DFT results

- Ga4PSb3 in Cm, -0.8% biaxial strain in the (001) plane: CHGNet 0.3.0 (machine-learned potential) lowest optical phonon at the zone centre (negative if imaginary) 40.25 cm⁻¹
- B1 Co2 Si1 Y1 in I4mm, lattice fixed to that of ScCo<sub>2</sub>BSi: HSE06 hybrid DFT density of states within about 0.2 eV of the Fermi level 0.248 states/eV per atom
- Bi2 S2 Te1 in C2/m, -0.75% uniaxial deformation along [100]: r2SCAN+D3(BJ) (remark: without LO-TO splitting) top optical phonon 245 cm-1
- Fe1 O1 Pd1 Te1 in P4/nmm: r2SCAN meta-GGA (remark: doubtful: it relaxed to a cell whose proportions differ from the given one's by over 8%) net moment 1.07 μB/atom
- cobalt gallium germanide (Co<sub>2</sub>Ga<sub>2</sub>Ge) in P-3m1: r2SCAN+rVV10 energy of formation -0.18 eV/atom
- HfNbRuZn intermetallic in I4/mmm: DFT (PBEsol) volume 16.3 Å³/atom
- Cd1 Pb1 S1 Te1 in R3m: r2SCAN meta-GGA hole mass (harmonic mean over directions) 0.521 m_e, shear modulus (Hill average) 9.03 GPa, Young's modulus (Hill average) 24.28 GPa, elastic constant C11 62.23 GPa, elastic constant C12 47.62 GPa
- TaZr2TiN4 in Cmmm: DFT (PBEsol) volume 10.9 Å³/atom